compound & system & method & remark & result \\
\hline
amorphous SiO$_2$ surface with an OH density of 4.1 nm⁻² & reaction O-H* + Mo(NMe2)4 → O-Mo(NMe2)3* + HNMe2 (Mo(NMe2)4 = tetrakis(dimethylamido)molybdenum) at a full inhibitor layer of (dimethylamino)trimethylsilane (bound by SiMe3(NMe2) + H* → SiC3H9* + C2H7N; 2.8 per nm²), less one molecule per cell,, 1.45 nm² cell, gas at 10 Pa & transition-state theory on rev-vdW-DF2//r2SCAN+rVV10 & not checked against measurements; from a constrained structure, not a true saddle; its electronic state is in doubt; one patch of a glass that a learned potential made; the slab has a lower form; with estimated vibrations & E$_a$(from adsorbed state, 250 °C) in the Arrhenius rate law 1.02 eV; log10 k$_{fwd}$ (k$_{fwd}$ in s⁻¹, adsorbed reactant) at 250 °C 0.0; decadic logarithm of the reverse reaction rate constant, k in s⁻¹, at 250 °C 2.3; log10 of the reaction probability per surface collision at 250 °C -14.4 \\
one Ru atom on a substrate-free 1H-MoTe$_2$ single layer with an isolated Te vacancy in the upper atomic plane of Te & where it lands from above & r2SCAN+rVV10 & this method missed its lab check & out-of-plane position relative to the sheet centre plane 1.19 Å \\
slab model of the tetragonal Hf$_{0.5}$Zr$_{0.5}$O$_2$ (110) surface (P42/nmc, free-standing, 4 cation layers) & indexed on a 3.6 × 3.6 × 5.2 Å cell, Hf and Zr in alternate planes, with 2 × (O replaced by 2 F) on each face per 26 Å² cell & r2SCAN+rVV10 & not checked against measurements; the film left that phase as it relaxed, and what it became depends on the search & interlayer spacing between cation layers 1 and 2 (numbered from the surface, averaged over both faces) 2.828 Å; interlayer spacing between cation layers 2 and 3 (numbered from the surface, averaged over both faces) 2.332 Å \\
(210) twin boundary in monoclinic HfO$_2$ & - & DFT (PBEsol) & not checked against measurements; a lower structure may exist & ideal work of separation 2.12 J/m^2 \\